## (001) TiGa2 surface (I4_1/amd), 18.1 Å thick film
GGA-PBEsol results
workfunction: 4.1 eV

## ordered Ba0.5Sr1.5Au2Sn (C2)
r²SCAN results
density of electronic states g(E) within roughly 0.4 eV on either side of the Fermi level: 0.311 states/eV per atom
alloy formation enthalpy from the Immm parent compounds Ba2Au2Sn and Sr2Au2Sn: 6.733 meV per atom

## MnCo4Ni4 (I4/mmm), (100) surface, 11.1 Å film
r²SCAN results
workfunction: 4.4 eV

## (0001) V4Mo surface (R-3m), 8.7 Å thick film
PET-MAD-S 1.6 (machine-learned potential) results
specific surface energy: 3.3 J m-2

## (100) Cu2InSn surface (Pmmn), 8.2 Å thick film
r²SCAN results
workfunction: 4.5 eV

## Ti3Ir2NiInAl2 (Amm2), neutral Ti vacancy (site 1 of 2), 27-site supercell, all Δμ = 0 relative to the elemental phases
r²SCAN results
formation energy: 3.4 eV

## Li4Ba4BiSb3 (I4mm)
r²SCAN results
calculated band gap E_g: 0.6 eV

## TaPt5 (Cmmm)
r2SCAN-L results
calculated band gap E_g: 0.0 eV

## Rh3S8 (R-3), Br at the S position (4-fold site), sublattice concentration 1/24
r²SCAN results
a-axis length: 8.109 Å
c-axis lattice parameter: 9.844 Å
⟨d⟩ from the doped site to its 4 NNs: 2.592 Å
lattice volume change on a per-atom basis: 1.578 %

## Rb4Al3InGa2 (Imm2)
GGA-PBEsol results
remark: doubtful: the gap is so narrow that the bands may be crossed or inverted
calculated band gap E_g: 0.1 eV

## (110) ordered PdIn0.5Ga0.5 surface (P4/mmm), 4.3 Å thick film
HSE results
workfunction: 4.5 eV

## Y4Ir2Pd (R-3m), Lu at the Y position (7-fold site), sublattice concentration 1/16
r²SCAN results
a-axis length: 4.823 Å
c-axis lattice parameter: 23.66 Å
⟨d⟩ from the doped site to its 7 NNs: 2.932 Å
lattice volume change on a per-atom basis: -0.452 %

## GaAl6As6Sb (R3m), neutral As vacancy (site 1 of 6), 42-atom cell
r²SCAN results
average displacement of first-nearest-neighbor atoms away from the defect site: -0.313 Å
displacement d_max of the most displaced host atom: 0.347 Å

## GaAl5N4P2 (P3m1), neutral N vacancy (site 1 of 4), 36-atom cell
HSE results
calculated energy gap between occupied and unoccupied states: 0.000 eV
highest spin magnetic moment among all atomic sites: 0.051 Bohr magnetons

## Cr2Pt6B (Fm-3m)
GGA-PBEsol results
remark: doubtful
density of electronic states g(E) within roughly 0.2 eV on either side of the Fermi level: 0.784 states/eV per atom

## (100) Mn2Fe5 surface (P-1), 8.7 Å thick film
GGA-PBEsol results
density of electronic states g(E) within roughly 0.2 eV on either side of the Fermi level: 1.261 states/eV per atom
spin polarisation of the electronic states near the Fermi level: 25.46 %
highest spin magnetic moment among all atomic sites: 3.247 Bohr magnetons